First-principles data

## rhombohedral Zn3Ga2O6 (zinc gallium oxide) (R3m)
GGA-PBEsol results
remark: without LO-TO splitting
highest Γ-point phonon frequency: 662 cm-1